crystal, case, functional, remark, result
a-In-Zn-O (cation ratio In:Zn = 1:5), "O atom (neighbours Zn at 1.96 Å (which has 4 O), Zn at 2.08 Å (4 O), Zn at 2.08 Å (4 O), In at 2.09 Å (5 O)), sample from quench run 6, no defects, structurally rearranged to lower energy, line broadening of 1 eV, absolute energy scale set by the measured peak of ZnO", r²SCAN with half a core hole, such values missed their lab check; a learned potential made the glass, oxygen K-edge XAS onset (0.25 Mb cross-section threshold) 531.39 eV; O K-edge XAS centroid (528–548 eV) 538.76 eV; energy position of peak 1 of 2 in the O K-edge X-ray absorption near-edge structure 533.0 eV; energy of the 2nd of 2 maxima in the oxygen K-edge X-ray absorption spectrum 538.9 eV
amorphous InGaZnO4 of low density (4.75 g/cm³), "O atom (neighbours Zn at 2.08 Å (which has 4 O), In at 2.08 Å (5 O), In at 2.12 Å (4 O), Ga at 2.12 Å (5 O)), defect-free, quenched sample 6, 1 eV broadening, energy scale calibrated to ZnO's measured peak", LAK with a full core hole on r²SCAN geometries, such values missed their lab check; a learned potential made the glass, oxygen K-edge XAS onset (0.25 Mb cross-section threshold) 531.39 eV; O K-edge XAS centroid (528–548 eV) 538.41 eV; energy position of peak 1 of 4 in the O K-edge X-ray absorption near-edge structure 535.3 eV; energy of the 2nd of 4 maxima in the oxygen K-edge X-ray absorption spectrum 537.8 eV; O K-edge XANES peak position (peak 3 of 4) 543.0 eV; energy position of peak 4 of 4 in the O K-edge X-ray absorption near-edge structure 546.1 eV
a-Ga-Zn-O (cation ratio Ga:Zn = 1:5), "O atom (neighbours Ga at 1.83 Å (which has 4 O), Zn at 1.96 Å (4 O), Zn at 1.99 Å (4 O), Zn at 2.44 Å (5 O)), quenched structure 7, no defects, broadening of 1 eV, energy axis shifted so the ZnO peak matches experiment", r²SCAN with a full core hole, such values missed their lab check; a learned potential made the glass, oxygen K-edge XAS onset (0.25 Mb cross-section threshold) 532.05 eV; O K-edge XAS centroid (528–548 eV) 538.61 eV; energy position of peak 1 of 2 in the O K-edge X-ray absorption near-edge structure 534.6 eV; energy of the 2nd of 2 maxima in the oxygen K-edge X-ray absorption spectrum 539.0 eV
a-In-Zn-O (cation ratio In:Zn = 2:1), "O atom (neighbours In at 2.03 Å (which has 6 O), In at 2.07 Å (6 O), In at 2.13 Å (6 O)), quenched structure 1, no defects, broadening of 1 eV, energy axis shifted so the ZnO peak matches experiment", r²SCAN with a full core hole, such values missed their lab check; a learned potential made the glass, oxygen K-edge XAS onset (0.25 Mb cross-section threshold) 531.27 eV; O K-edge XAS centroid (528–548 eV) 538.72 eV; energy position of peak 1 of 3 in the O K-edge X-ray absorption near-edge structure 533.3 eV; energy of the 2nd of 3 maxima in the oxygen K-edge X-ray absorption spectrum 538.7 eV; O K-edge XANES peak position (peak 3 of 3) 541.3 eV
amorphous In-Ga-Zn oxide (In:Ga:Zn = 2:1:3), "O atom (of a hydroxyl; neighbours Zn at 2.07 Å (which has 5 O), In at 2.23 Å (6 O), In at 2.30 Å (6 O); H at 0.986 Å; 0.99 Å from the defect) at interstitial H (charge +1; as a hydroxyl; nearest metals In at 2.3 Å, Zn at 2.5 Å, In at 2.6 Å, Zn at 3.0 Å and In at 3.1 Å), 1 eV broadening, energy scale calibrated to ZnO's measured peak", r²SCAN with a full core hole, such values missed their lab check; a learned potential made the glass, oxygen K-edge XAS onset (0.25 Mb cross-section threshold) 533.75 eV; O K-edge XAS centroid (528–548 eV) 539.00 eV; energy position of peak 1 of 2 in the O K-edge X-ray absorption near-edge structure 536.4 eV; energy of the 2nd of 2 maxima in the oxygen K-edge X-ray absorption spectrum 539.1 eV
a-In-Zn-O (cation ratio In:Zn = 5:1), "O atom (neighbours Zn at 2.05 Å (which has 5 O), In at 2.12 Å (6 O), In at 2.20 Å (6 O), In at 2.28 Å (6 O)), quenched structure 1, no defects, broadening of 1 eV, energy axis shifted so the ZnO peak matches experiment", LAK with a full core hole on r²SCAN geometries, such values missed their lab check; a learned potential made the glass, oxygen K-edge XAS onset (0.25 Mb cross-section threshold) 531.50 eV; O K-edge XAS centroid (528–548 eV) 538.08 eV; energy position of peak 1 of 3 in the O K-edge X-ray absorption near-edge structure 533.0 eV; energy of the 2nd of 3 maxima in the oxygen K-edge X-ray absorption spectrum 534.4 eV; O K-edge XANES peak position (peak 3 of 3) 537.5 eV
a-Ga-Zn-O (cation ratio Ga:Zn = 2:1), "O atom (neighbours Ga at 1.89 Å (which has 4 O), Ga at 1.91 Å (4 O), Ga at 1.96 Å (5 O); 2.47 Å from the defect) at an O vacancy (charge +2; the missing O was bonded to 3 Ga; nearest metals Ga at 2.2 Å, Ga at 2.2 Å, Ga at 2.8 Å, Ga at 3.3 Å and Zn at 3.4 Å), 1 eV broadening applied, energy calibrant: measured ZnO peak", LAK with a full core hole on r²SCAN geometries, such values missed their lab check; a learned potential made the glass; includes a lasting rearrangement of the glass, oxygen K-edge XAS onset (0.25 Mb cross-section threshold) 531.92 eV; O K-edge XAS centroid (528–548 eV) 538.95 eV; energy position of peak 1 of 3 in the O K-edge X-ray absorption near-edge structure 534.6 eV; energy of the 2nd of 3 maxima in the oxygen K-edge X-ray absorption spectrum 537.8 eV; O K-edge XANES peak position (peak 3 of 3) 541.5 eV
amorphous In-Ga oxide (In:Ga = 2:1), "O atom (neighbours In at 2.02 Å (which has 6 O), In at 2.07 Å (5 O), In at 2.14 Å (6 O)), defect-free, quenched sample 2, 1 eV broadening, energy scale calibrated to ZnO's measured peak", r²SCAN with a full core hole, such values missed their lab check; a learned potential made the glass, oxygen K-edge XAS onset (0.25 Mb cross-section threshold) 531.41 eV; O K-edge XAS centroid (528–548 eV) 538.47 eV; energy position of peak 1 of 3 in the O K-edge X-ray absorption near-edge structure 532.7 eV; energy of the 2nd of 3 maxima in the oxygen K-edge X-ray absorption spectrum 537.0 eV; O K-edge XANES peak position (peak 3 of 3) 540.4 eV